{"compound": "amorphous SiO₂ with 4.1 OH per 100 Å² of surface", "system": "reaction C5H9O2* + H* → tBuCOOH at a full inhibitor layer of pivalic acid (bound by tBuCOOH + OH* → C5H9O2* + H2O; 2.8 per nm²), cell footprint 1.45 nm²", "method": "transition-state theory on ωB97M-V//r²SCAN+rVV10", "remark": "r2SCAN+rVV10 missed its lab check on layers' densities and losses; an approximate top, which may be no true saddle; an unconfirmed saddle; one patch of a glass that a learned potential made; the loss may only thin the layer; the saddle covers only part of the step; the slab has a lower form; with estimated vibrations", "log10 of the net turnover frequency in s⁻¹ at 150 °C, neglecting competing reactions": -5.1, "log10 of the net turnover frequency in s⁻¹ at 250 °C, neglecting competing reactions": -0.6, "log10 of the net turnover frequency in s⁻¹ at 350 °C, neglecting competing reactions": 2.3, "log10 of the net turnover frequency in s⁻¹ at 450 °C, neglecting competing reactions": 4.3}